{"compound": "surface reaction CCNH₂_ads → CCNH_ads + H_ads on NiSi(111), Ni/Si termination", "method": "optB88-vdW//rev-vdW-DF2", "remark": "not checked against measurements", "ΔrE for separately adsorbed species [eV]": -0.48}
{"compound": "amorphous SiO2 with 4.1 OH per nm²", "system": "Mo(CO)6 adsorbed on a full inhibitor layer of benzotriazole (bound by benzotriazole + OH* → C6H4N3* + H2O; 2.1 per nm²), 1.45 nm² cell", "method": "transition-state theory on r2SCAN+rVV10", "remark": "not checked against measurements; one patch of a glass that a learned potential made; the slab has a lower form; with estimated vibrations", "Arrhenius desorption activation energy of the intact molecule at 250 °C [eV]": 0.58, "base-10 logarithm of the Arrhenius A factor for non-dissociative desorption in s⁻¹ at 250 °C": 16.4, "lg(k_des/s⁻¹), molecular desorption, T = 150 °C": 9.5, "lg(k_des/s⁻¹), molecular desorption, T = 250 °C": 10.9, "lg(k_des/s⁻¹), molecular desorption, T = 350 °C": 11.7}
{"compound": "bare Ru(0001) surface", "system": "reaction Ru(tmm)(CO)3 → C7H5O3Ru* + H* (by C-H scission; Ru(tmm)(CO)3 = tricarbonyl(trimethylenemethane)ruthenium) at a full inhibitor layer of thiophene (bound by thiophene → C4H4S*; 2.5 per nm²), supercell area 1.57 nm², p_gas = 10 Pa", "method": "transition-state theory on r2SCAN+rVV10", "remark": "not checked against measurements; assumes that the H is carried off; with estimated vibrations", "base-10 logarithm of the per-site net rate in s⁻¹ at 150 °C, assuming no competing reactions": -4.3, "base-10 logarithm of the per-site net rate in s⁻¹ at 250 °C, assuming no competing reactions": -3.7, "base-10 logarithm of the per-site net rate in s⁻¹ at 350 °C, assuming no competing reactions": -3.3}
{"compound": "pair of bare Ru(0001) and, as its reference, amorphous SiO₂ with 4.1 OH/nm²", "system": "initial uptake of bis(ethylcyclopentadienyl)ruthenium after the inhibitor bis(dimethylamino)dimethylsilane (100 Pa; a full layer wherever it stays), precursor pressure at the surface 10 Pa", "method": "transition-state theory on r2SCAN+rVV10 (no better than guessing on published processes)", "remark": "this method missed its lab check on sticking probabilities; first steps on ideal surfaces, not a film's selectivity; one patch of a glass that a learned potential made; the slab has a lower form; this approach missed its lab check on selectivity; uptake on Ru(0001) is rough; uptake on SiO2 may be too high", "log10 of the relative uptake rate on Ru(0001) versus SiO₂ at 150 °C": 30.6, "log10 of the relative uptake rate on Ru(0001) versus SiO₂ at 250 °C": 25.1, "log10 of the relative uptake rate on Ru(0001) versus SiO₂ at 350 °C": 21.4}
{"compound": "4H-SiC", "system": "O_C-O_C, 4H polytype, charge 0, C1 symmetry, local vibrational mode: the 2nd highest of 2, in a phonon gap", "method": "DFT-r2SCAN", "remark": "its lab check passed, but had no case like this", "harmonic isotopic frequency shift on replacing ¹⁶O with ¹⁸O at both O sites of the defect [1/cm]": -11.2}
{"compound": "a-SiC:H with 42 at.% H (modeled as Si₄₀C₄₄H₆₀)", "system": "reaction Si-C + HF → Si-F + H-C of one molecule with one Si-C bond, one reaction site selected for a low transition state, bond length 1.9 Å, 4 C on the attacked Si, 4 Si on the leaving C, angles to that bond at C of 84°, 104° and 136°", "method": "PBE0-D3(BJ) on r2SCAN+rVV10 geometries", "remark": "the glass is a bond-switching model", "calculated Eg(Γ) before the molecule arrives [eV]": 4.57, "calculated Γ-point band gap of the supercell in the pre-reaction complex [eV]": 4.57, "calculated zone-centre energy gap of the cell at the reaction's saddle point [eV]": 4.52, "calculated supercell band gap at Γ in the product state [eV]": 4.60}
{"compound": "C diffusion along the Σ3 (111)[1-10] symmetric tilt grain boundary in fcc Rh", "method": "DFT-PBEsol", "remark": "the same calculation in r2SCAN missed its lab check", "ΔE for moving the solute from its most stable bulk Rh site to the segregation site (negative = downhill) [eV]": 0.00}
{"compound": "amorphous TiO2 with 4.1 OH per nm²", "system": "reaction O-H* + Ru(EtCp)2 → O-Ru(EtCp)* + EtCpH (Ru(EtCp)2 = bis(ethylcyclopentadienyl)ruthenium) at a full inhibitor layer of pyridine (bound by pyridine + H* → C5H6N*; 1.4 per nm²), less one molecule per cell,, 1.46 nm² cell", "method": "r2SCAN+rVV10", "remark": "one patch of a glass that a learned potential made", "dTS(H–C), reacting atoms [Å]": 1.36, "TS Ru···O distance, shorter reacting contact [Å]": 2.14, "longer reacting Ru-O distance at the transition state [Å]": 2.17, "dTS(O–H), reacting atoms [Å]": 1.29, "shortest reacting Ru–C distance at the TS (of 5) [Å]": 2.45, "reacting Ru-C distance at the transition state, longest of 5 [Å]": 3.70}
{"compound": "the Si-terminated fluorite NiSi2(111) / C11b WSi2(110) junction", "system": "listed from the bottom up, matched at 4:3 surface cells, strained by up to 1.6%, close-packed rows parallel", "method": "r2SCAN + Landauer transport", "remark": "this method missed its lab check on sharp joins of pure metals; an idealized interface; sensitive to the cell, as the crystal has few channels", "specific resistance [fΩ m²]": 6.39, "mean electron reflection coefficient for incidence from the bottom NiSi₂ layer [%]": 83.5, "mean reflection probability, electrons incident from upper WSi₂ [%]": 32.7, "specific Landauer conductance (per unit area) [×10¹⁵ S/m²]": 0.09093}
{"compound": "the gas-phase dissociation MoSCl4⁺ (rearranged) → MoCl4 + S⁺", "method": "ωB97M-V//ωB97X-D3(BJ)", "remark": "not checked against measurements; unsure, as CCSD(T) disagrees", "0 K dissociation energy [eV]": 3.92}
{"compound": "sp²-bonded amorphous BN", "system": "one Xe atom, energetically preferred site in one glass model, centered 3.12 Å from the nearest atom of the unperturbed network, closest approach Xe–B at 3.16 Å, guest at rest", "method": "r2SCAN+rVV10", "remark": "the glass is a bond-switching model", "xenon partial charge from Bader analysis [e]": 0.03, "largest single-atom displacement of the glass network [Å]": 0.13, "energy cost of deforming the glass [eV]": 0.06}
{"compound": "β-ZrF4(100)", "system": "ligand transfer F* + Hacac → acac* + HF, which hands acac to a top Zr atom (originally bonded to 6 F), 1.54 nm² cell", "method": "RPBE//r2SCAN+rVV10", "remark": "r2SCAN+rVV10 missed its lab check on barriers", "energy barrier from the adsorbed state [eV]": 0.68, "transition-state energy vs. reactants at infinite separation [eV]": 0.43, "Ea,rev (from the adsorbed products) [eV]": 0.19, "overall activation energy with desorption included, taken as the largest climb from any state to a later one [eV]": 0.68}
{"compound": "Cl-covered cubic TaN(100) at a coverage of 15.6 Cl atoms/nm², starting from the clean surface", "system": "removal of one surface atom as TaCl5(g), in-plane supercell area: 0.77 nm2", "method": "RPBE//r2SCAN+rVV10", "remark": "not checked against measurements; a rebuilt layer, which a real surface needn't reach; an upper bound; r2SCAN+rVV10's magnetism here may be an artefact; the slab may be too thin; the starting surface has a lower form", "ΔE_rem (minimum over sites found, any ligands supplied by the surface) [eV]": 3.15}
{"compound": "Al5Mo", "space_group": "R-3c", "system": "Cl on Al's site, the 12c Al site", "method": "DFT-PBEsol", "remark": "not checked against measurements", "relative formation energy of Cl (most stable site = 0) under extreme Al-rich conditions, at which a native defect forms at no energy cost [eV]": 1.18, "relative formation energy of Cl (most stable site = 0) under extreme Mo-rich conditions, at which a native defect forms at no energy cost [eV]": 0.18, "relative formation energy of Cl (most stable site = 0) at chemical potentials midway between the two limits [eV]": 0.18}
{"compound": "gas-phase reaction AlH2(NEt2) → AlH2 + NEt2", "method": "a collision-limit estimate on r2SCAN-D4//PBE0-D3(BJ)", "remark": "not checked against measurements", "log10 of the upper limit to the high-pressure-limit rate constant (s⁻¹) at 200 °C": -21.1, "log10 of the upper limit to the high-pressure-limit rate constant (s⁻¹) at 300 °C": -14.1, "log10 of the upper limit to the high-pressure-limit rate constant (s⁻¹) at 400 °C": -9.3}
{"compound": "zinc blende SiGe", "space_group": "F4̄3m", "system": "P_Si-B_Ge, ordered alloy, ground-state structure in each charge state", "method": "DFT-r2SCAN", "remark": "not checked against measurements", "isotropic elastic dipole in charge state 0 (positive for lattice expansion) [eV]": -12.2}
{"compound": "single hydrogen atom at an oxygen vacancy site in amorphous In-Ga-Zn oxide, cation ratio In:Ga:Zn = 3:1:2", "system": "mean across sites", "method": "HISS + transition-state theory with r2SCAN prefactors", "remark": "a learned potential made the glass; not checked against measurements; in r2SCAN it would probably ionise first at some sites", "lg(k/s⁻¹) at 100 °C of the lowest-barrier reaction turning metal-bound H into hydroxyl, q = +1": -5.1, "lg(k/s⁻¹) at 250 °C of the lowest-barrier reaction turning metal-bound H into hydroxyl, q = +1": 0.1, "lg(k/s⁻¹) at 400 °C of the lowest-barrier reaction turning metal-bound H into hydroxyl, q = +1": 3.1}
{"compound": "pristine Mo(110)", "system": "ordered monolayer of the carboxylic acid C12H24O3 (R-COOH → RCOO* + ½ H2, R = 11-hydroxyundecyl), packing density 4.09 molecules/nm², 2 per supercell", "method": "optB88-vdW on rev-vdW-DF2 geometries", "remark": "not checked against measurements; noisy by about 0.05 eV", "bare-substrate work function [eV]": 4.85}
{"compound": "W segregated at the fcc Ir Σ5 (310)[001] symmetric tilt GB", "system": "solute coverage of 1.07 nm⁻²", "method": "DFT-r2SCAN", "remark": "this method missed its lab check", "segregation energy at the most favorable segregation site, referenced to the lowest-energy bulk Ir site (negative means segregation is favorable) [eV]": -0.32}
{"compound": "pair of neutral Zr and Re atoms in vacuum", "system": "lowest-lying state found, central collision (b = 0), energy in the centre-of-mass frame", "method": "scalar-relativistic MP2", "remark": "not checked against measurements; lacks spin-orbit coupling, which matters here; far from CCSD(T), as second order isn't enough", "minimum approach distance at an energy of 1 eV [Å]": 1.625, "minimum approach distance at an energy of 3 eV [Å]": 1.592, "minimum approach distance at an energy of 10 eV [Å]": 1.504, "minimum approach distance at an energy of 30 eV [Å]": 1.363}
{"compound": "wurtzite-type GaN with strontium substituted on 4.17% and titanium on 4.17% of the cation sites", "system": "fully relaxed Ga₄₄Sr₂Ti₂N₄₈ supercell, one special quasi-random structure", "method": "DFT-PBEsol", "remark": "the same calculation in HSE06 missed its lab check", "calculated band-gap energy (counting any defect levels) [eV]": 1.60}
{"compound": "Sc,V-codoped polar orthorhombic ZrO₂ (Pca2₁) with 3.12% Sc and 3.12% V on the cation sites", "system": "cell and ions relaxed to zero stress, single Zr₃₀ScVO₆₄ SQS cell, single-domain state, 1 along the long axis, 3 along P measured from the fluorite phase", "method": "DFT-HSE06", "remark": "not checked against measurements", "elastic constant C44 [GPa]": 81, "elastic constant C55 [GPa]": 65, "elastic constant C66 [GPa]": 104}
{"compound": "N2 O1 Si2", "space_group": "Cmc2₁", "system": "Vac_N-C_N, charge +3, spin 1/2, about C1 symmetry, nucleus: Si with 1 O at 1.61 Å, 2 N at 1.71 to 1.72 Å and 1 C at 1.81 Å, 1.81 Å from the atom with the most spin", "method": "DD-PBE0 on HSE06 geometries", "local spin population from Voronoi analysis [electrons]": 0.009}
{"compound": "In-Ga-Zn oxide (amorphous, 1:1:2 metal atomic ratio)", "system": "Ga atom (bonded to 4 O; to 5 O without the defect; 2.08 Å from the defect) at an O vacancy (charge +2; the missing O was bonded to 2 Ga and 1 Zn; nearest metals Ga at 2.1 Å, Zn at 2.4 Å, Zn at 3.1 Å, Ga at 3.2 Å and Zn at 3.5 Å)", "method": "DFT-r2SCAN", "remark": "not checked against measurements; a learned potential made the glass; without the cell's charged background, about 0.2 eV higher per unit of positive charge; with the core hole its sign may differ", "Ga 1s binding energy shift in the initial-state approximation, relative to the Ga mean in the pristine film [eV]": 0.36, "initial-state chemical shift of the Ga 1s XPS binding energy from the same atom's defect-free value [eV]": 0.48}
{"compound": "reaction [TeO(OH)₅]⁻ + H₂O₂ ⇌ [TeO(HO₂)(OH)₄]⁻ + H₂O in aqueous solution", "system": "ligand, in any protonation state: peroxide", "method": "DLPNO-CCSD(T)/CBS//B3LYP-D4 plus ωB97M-V/SMD solvation with no outer waters", "remark": "not checked against measurements, and ωB97M-V/SMD's mean absolute error on binding constants is 8.1 log units", "base-10 logarithm of the equilibrium constant at 25 °C": -0.5}
{"compound": "the aqueous oxidation of the Si-Si bond of Si(SiH3)2(OH)-SiH3 (a cluster model of silicon) by HO2⁻", "system": "6 further explicit waters, etchant at 1 mol/L, multistep oxidation", "method": "LC-ωPBE-D3(BJ)/SMD//B3LYP-D4", "remark": "this method missed its lab check", "Gibbs free energy of activation ΔG‡ at 25 °C for the greatest climb from the reactants or any previously reached minimum [kJ/mol]": 45.4, "log10 of the pseudo-first-order Eyring rate constant per bond in s⁻¹ at 25 °C and 1 mol/L etchant": 4.8}
{"compound": "TS(Zn(CH₃)₂ + H → Zn(CH₂)(CH₃) + H₂, gas-phase abstraction)", "system": "reaction path with spin multiplicity 2", "method": "ωB97X-D3(BJ)", "absolute frequency of the imaginary mode [1/cm]": 1384, "sum of Hirshfeld atomic charges Σq over the fragment from reactant 1 [e]": 0.04, "summed atomic spin populations Σρ_spin of the reactant 1 fragment": 0.59}
{"compound": "electron-impact dissociative attachment of LuCl₃ gas forming LuCl₂ and Cl⁻", "method": "CCSD(T)//ωB97X-D3(BJ)", "remark": "not checked against measurements", "0 K thermochemical threshold energy [eV]": 1.63}
{"compound": "monoclinic HfO₂", "system": "Ruᵢ, charge +3, spin 1/2, about Ci symmetry, nucleus: O with 1 Ru at 1.98 Å and 3 Hf at 2.19 to 2.22 Å, 1.98 Å from the atom with the most spin, mean of 2 alike", "method": "DFT-HSE06", "a_iso(¹⁷O) [MHz]": -5.13, "A_dip(¹⁷O) (A∥ = A_iso + 2A_dip) [MHz]": -11.1, "quadrupolar coupling constant χ of oxygen-17 [MHz]": -3.82, "EFG asymmetry parameter η": 0.77, "local spin population from Voronoi analysis [electrons]": 0.064, "s-orbital spin population in the atom's PAW sphere [electrons]": 0.001}
{"compound": "Si(100)-(2×1) with H-Si-Si-H surface dimers (one H per dimer atom)", "system": "reaction [C4H9O3P]H* + MoO2Cl2 → [C4H9O3P]MoO2Cl* + HCl at a full inhibitor layer of butylphosphonic acid (bound by BuPO3H2 + H* → PC4H10O3* + H2; 5.1 per nm²), 1.18 nm² periodic slab model", "method": "rev-vdW-DF2//r2SCAN+rVV10", "remark": "not checked against measurements; a chelated product may be lower", "reaction energy between isolated reactants and isolated products [eV]": 1.73}
{"compound": "the gas-phase dissociative ionization e⁻ + YH(vinyl)2 → Y(vinyl)2 + H⁺ + 2 e⁻", "method": "PBE0-D3(BJ)//ωB97X-D3(BJ)", "remark": "not checked against measurements", "0 K thermochemical threshold energy [eV]": 16.59}
{"compound": "gas-phase dissociation SnMe3(SiMe3)⁻ → SnMe3 + SiMe3⁻", "method": "ωB97M-V//ωB97X-D3(BJ)", "remark": "not checked against measurements; the ion is at best metastable", "0 K dissociation energy [eV]": 1.45}